Calculated properties

crystal & space group & system & method & surface energy [J/m²] \\
\hline
BaIrTe3 & Pnma, no. 62 & (101) slab & r2SCAN meta-GGA & 0.5 \\
RuC & F-43m, no. 216 & (110) slab & r2SCAN meta-GGA & 2.5 \\
Hf2Zn2GeSi & Pmn21, no. 31 & (102) slab & r2SCAN meta-GGA & 1.5 \\
LiCu3ZnSi2S7 & P1 & (010) surface & r2SCAN meta-GGA & 0.5 \\
Na22Sb7S31 & P2, no. 3 & (011) slab & r2SCAN meta-GGA & 0.3 \\
IrSiTe3 & P-31m & (0001) surface & r2SCAN+rVV10 & 0.1 \\
Ca2PbZrO6 & P21/c & (100) surface & r2SCAN meta-GGA & 1.1 \\
KPa3P4 & R-3m, no. 166 & (0001) slab, another termination & r2SCAN meta-GGA & 0.8 \\
MgHfTi2 & P-3m1, no. 164 & (0001) slab & r2SCAN meta-GGA & 1.0 \\
Al3RuO6 & C2 & (10-1) surface & r2SCAN meta-GGA & 1.9 \\
Sr2GaNbO6 & I4/m & (121) surface & r2SCAN meta-GGA & 1.4 \\
Tl2Ge2O7 & C2/m & (20-1) surface & r2SCAN meta-GGA & 0.9 \\